First-principles data

Within ωB97M-V/C-PCM//B3LYP-D4, the aqueous cleavage of the Ta-N bond of TaO(OH)2-NHTaO(OH)2 (a cluster model of the oxidised surface of a nitride of Ta) by HO2⁻ (keeping its O-O bond) (3 further explicit waters, etchant at 1 mol/L, a path on which the metal first binds the new group) (remark: this method missed its lab check; includes the metal's uptake of water; the metal may hold too few waters; forms with a further bridge, which can be much lower, were left out) is found to have a Gibbs energy of the fourth transition state relative to the separated reactants (Ta-N breaks, 25 °C) of -197.2 kJ/mol and a Gibbs energy of the product complex relative to the separated reactants (25 °C) of -254.6 kJ/mol.
Within PBE0-D3(BJ)/SMD//B3LYP-D4, the aqueous cleavage of the Si-N bond of Si(OSiH3)2(NH2)-NHSiH3 (a cluster model of silicon oxynitride) by water (helped by NH3) (3 further explicit waters, etchant at 1 mol/L, associative path) (remark: this method missed its lab check) is found to have a Gibbs energy of the fourth transition state relative to the separated reactants (H transfer, 25 °C) of 37.0 kJ/mol, a Gibbs energy of the fourth intermediate relative to the separated reactants (adduct, 25 °C) of 23.7 kJ/mol, a Gibbs energy of the fifth transition state relative to the separated reactants (Si-N breaks, 25 °C) of 28.1 kJ/mol and a Gibbs energy of the product complex relative to the separated reactants (25 °C) of -14.7 kJ/mol.
the reaction Ge(OH)2F-GeH3 + HF2⁻ (Ge-Ge cleavage, aqueous, Ge cluster model) (3 further explicit waters, etchant at 1 mol/L, associative path) was studied in ωB97M-V/SMD//B3LYP-D4 (remark: this method missed its lab check; in ωB97M-V/SMD it lies below a neighboring minimum, so is no barrier from that side), where its Gibbs energy of the fourth transition state relative to the separated reactants (H transfer, 25 °C) equals 114.8 kJ/mol.
Within PBE0-D3(BJ)/SMD//B3LYP-D4, hydrolysis of the Si–N bond in the silicon nitride cluster model Si(NH2)2(OH)-NHSiH3 by water in aqueous solution (2 further explicit waters, in pure water, associative path) (remark: this method missed its lab check) is found to have a Gibbs energy of the fourth transition state relative to the separated reactants (Si-N breaks, 25 °C) of 31.6 kJ/mol and a Gibbs energy of the product complex relative to the separated reactants (25 °C) of -31.9 kJ/mol.
Within r²SCAN-D4/SMD//B3LYP-D4, the reaction in which HF2⁻ cleaves the Ge–N bond of GeF3-NH2, a model fragment of an oxidised germanium nitride surface, in an aqueous medium (3 further explicit waters, etchant at 1 mol/L, associative path) (remark: this method missed its lab check) is found to have a Gibbs energy of the fourth transition state relative to the separated reactants (Ge-F forms and H transfer, 25 °C) of -47.6 kJ/mol, a Gibbs energy of the fourth intermediate relative to the separated reactants (adduct, 25 °C) of -112.3 kJ/mol, a Gibbs energy of the fifth transition state relative to the separated reactants (Ge-N breaks, 25 °C) of -42.3 kJ/mol and a Gibbs energy of the product complex relative to the separated reactants (25 °C) of -133.2 kJ/mol.
the aqueous cleavage of the Si-N bond of SiF3-N(SiH3)2 (a cluster model of silicon nitride) by HF2⁻ (6 further explicit waters, etchant at 1 mol/L, associative path) was studied in r²SCAN-D4/SMD//B3LYP-D4 (remark: this method missed its lab check), where its Gibbs energy of the fourth transition state relative to the separated reactants (Si-N breaks, 25 °C) equals -41.5 kJ/mol and its Gibbs energy of the product complex relative to the separated reactants (25 °C) equals -55.4 kJ/mol.
the aqueous cleavage of the Si-O bond of Si(C6H5)(OH)2-OSiH3 (a cluster model of a low-k film or a silane's monolayer) by HF with H3O⁺ (3 further explicit waters, etchant at 1 mol/L, its parts already together, associative path) was studied in r²SCAN-D4/SMD//B3LYP-D4 (remark: this method missed its lab check; in ωB97M-V/SMD it lies below a neighboring minimum, so is no barrier from that side), where its Gibbs energy of the fourth transition state relative to the separated reactants (Si-O breaks, 25 °C) equals 39.1 kJ/mol.
Within ωB97M-V/C-PCM//B3LYP-D4, Si-Si bond scission of SiF3-SiF3 by water in aqueous solution (silicon cluster model) (3 further explicit waters, in pure water, associative path) (remark: this method missed its lab check; in ωB97M-V/SMD it lies below a neighboring minimum, so is no barrier from that side) is found to have a Gibbs energy of the fourth transition state relative to the separated reactants (H transfer, 25 °C) of 5.1 kJ/mol.